With r²SCAN, we obtain for silicon nitride [No. 176] (β-Si3N4-type structure, in shear on (10-10) along [-12-10], other stresses relaxed) (remark: this method missed its lab check) a ratio of ideal shear strength to shear modulus of 0.239.

Calculations on acetic acid adsorbed on Si0.5Ge0.5(100)-(2×1), with one H on each dimer atom (coverage 0.82 per nm², reacted: C2H5O2 (with H from the surface, on Si)) with rev-vdW-DF2//r2SCAN+rVV10 (remark: not checked against measurements; one random arrangement of the alloy; other products may be lower) yield a ΔE_ads, reactive, from the gas phase (exothermic < 0) of -1.00 eV.

With r²SCAN, we obtain for an O atom (neighbours Ga at 1.87 Å (which has 4 O), Ga at 1.92 Å (5 O), Ga at 2.00 Å (6 O); 2.67 Å from the defect) at an O vacancy (charge +1; the missing O was bonded to 3 Ga; nearest metals Ga at 1.7 Å, Ga at 1.8 Å, Ga at 2.1 Å, Ga at 3.1 Å and Ga at 3.1 Å) in amorphous Ga2O3 (a-Ga2O3) (remark: not checked against measurements; a learned potential made the glass; this form is never the stable one in HSE06) a ¹⁷O isotropic hfcc of -66.5 MHz, a smallest-magnitude principal value of the ¹⁷O hyperfine tensor of -56.8 MHz, an intermediate-magnitude principal value of the ¹⁷O hyperfine tensor of -57.3 MHz and a principal value of A(¹⁷O) with the largest magnitude of -85.4 MHz.

With r²SCAN, we obtain for the 17 O atoms (those within 4 Å of the defect) at an O vacancy holding two H (charge 0; as two H on metals; the missing O was bonded to 3 In and 1 Zn; nearest metals Zn at 2.1 Å, In at 2.2 Å, In at 2.3 Å, In at 2.5 Å and Zn at 3.1 Å) in amorphous In-Ga-Zn oxide (In:Ga:Zn = 4:2:3) (remark: not checked against measurements; a learned potential made the glass) an average initial-state O 1s BE shift vs. the same atoms in the defect-free cell of 0.08 eV.

Calculations on an O atom (bonded to 3 In and 1 Zn; 3.53 Å from the defect) at an O vacancy (charge 0; the missing O was bonded to 1 In and 2 Ga; nearest metals Ga at 1.6 Å, Ga at 1.8 Å, In at 2.3 Å, Zn at 2.9 Å and Zn at 3.0 Å) in amorphous InGaZnO4 (a-InGaZnO4) with HSE06 on r2SCAN geometries (remark: such values missed their lab check; a learned potential made the glass) yield a ¹⁷O quadrupole coupling C_Q (eQV_zz/h) of -2.56 MHz.

With RPBE//r2SCAN+rVV10, we obtain for the reaction InCp → C5H4In* + H* (by C-H scission, with the H going to the surface's N; InCp = (cyclopentadienyl)indium) on bare TiN(100) (1.16 nm² cell) (remark: r2SCAN+rVV10 missed its lab check on barriers; its electronic state is in doubt) an activation barrier from the adsorbed state of 1.30 eV and an E_TS relative to the separated reactants of 1.59 eV.

Calculations on gaseous HfMe2 (name: dimethylhafnium) with ωB97M-V without VV10//ωB97X-D3(BJ) (remark: not checked against measurements; the spin-orbit correction may lower a closed shell slightly too much) yield an electronic contribution to the mean static polarizability of 15.6 Å^3.

Calculations on SiH3OC(CF3)(CHC(CF3)(O))(a) → SiH2OC(CF3)(CHC(CF3)(O))(a) + H(a) on iridium(211) with r2SCAN+rVV10//rev-vdW-DF2 (remark: not checked against measurements; a pose with a barely broken bond is lower) yield a reaction energy with each species adsorbed separately of -2.02 eV.

With ωB97M(2)//PBE0-D3(BJ), we obtain for the gas-phase reaction GeCl → Ge + Cl a DH_298 (bond dissociation enthalpy) of 386.6 kJ/mol.

With ωB97M-V//r2SCAN+rVV10, we obtain for the reaction Al* + 3 F* + Hacac(g) → Al vacancy + AlF2(acac)(g) + HF(g) at a top Al atom (originally bonded to 2 O and 2 F) on amorphous Al2O3 with 7.2×10¹⁴ F atoms/cm² (1.11 nm² cell) (remark: r2SCAN+rVV10 missed its lab check on which materials etch; one patch of a glass that a learned potential made; the surface is metastable, as it has a lower form) an overall reaction energy per atom removed of 1.94 eV.

With PBE0-D3(BJ), we obtain for gaseous GeMe3(NiPr2) an electric dipole moment of 0.29 D, an energy of the highest occupied molecular orbital of -5.67 eV, a calculated frontier orbital energy gap of 5.41 eV, a zero-point correction of 801.3 kJ/mol, a standard molar entropy S°_m(298 K) of 543 J/(mol K) and a harmonic wavenumber of the strongest infrared band of 836 1/cm.

With HSE06 + Boltzmann transport with a constant mean free path, we obtain for NiZrH [No. 63] (r2SCAN structure, axes a < c < b) (remark: the same calculation in r2SCAN missed its lab check; so anisotropic that a polycrystal's value can lie far from the mean) an ordinary R_H at 295 K (H ∥ a, low-field limit, negative if electron-like) of 0.111 ×10⁻¹⁰ m³/C, an ordinary R_H at 295 K (H ∥ b, low-field limit, negative if electron-like) of 0.381 ×10⁻¹⁰ m³/C, a 295 K low-field ordinary Hall coefficient (B along c, electrons negative, holes positive) of 1.67 ×10⁻¹⁰ m³/C and an orientationally averaged weak-field ordinary Hall coefficient at 295 K of 0.719 ×10⁻¹⁰ m³/C.

With PBEsol, we obtain for a cluster of 5 Cu atoms on the clean rutile TiO2(110) surface (unreacted with the surface) (remark: the same calculation in r2SCAN+rVV10 missed its lab check; depends on the slab's thickness) an energy of the heaped or upright form less the flat-lying form of 0.54 eV.

With harmonic transition-state theory on RPBE//rev-vdW-DF2, we obtain for the ALD surface step H2O* + Br* → HBr* + OH* on Mo(110) with 6.2 nm⁻² of preadsorbed Br (1.12 nm² cell) (remark: the barrier may be too high, as the path starts above the reactants' lowest state; the saddle is mainly another motion than the bond's breaking) a log10 of the forward reaction rate per site in s⁻¹ at unit coverages and 200 °C of -5.6, a log10 of the forward reaction rate per site in s⁻¹ at unit coverages and 300 °C of -2.7, a log10 of the forward reaction rate per site in s⁻¹ at unit coverages and 400 °C of -0.6 and a log₁₀(k_−1/s⁻¹), reverse step, per site with θ = 1 for each reacting adsorbate, T = 300 °C of 6.4.

Calculations on a Ga atom (bonded to 4 O; 3.23 Å from the defect) at an O vacancy holding one H (charge -1; as H on metal; the missing O was bonded to 2 In and 1 Ga; nearest metals In at 1.4 Å, In at 1.9 Å, Ga at 2.2 Å, In at 3.4 Å and In at 3.4 Å) in indium gallium oxide (amorphous, 2 In per 1 Ga) with r²SCAN (remark: such values missed their lab check; a learned potential made the glass; metals trap two of the electrons, and in HSE06 such forms are almost never as stable as charge +1) yield a C_Q (e²qQ/h) of ⁷¹Ga of 22.2 MHz and an asymmetry η_Q of the quadrupole coupling tensor of 0.54.

With r2SCAN-D4//ωB97X-D3(BJ), we obtain for gaseous Co(NO)⁺ (doublet, cation of: nitrosylcobalt) a change in electronic energy from doublet to quartet of 0.48 eV.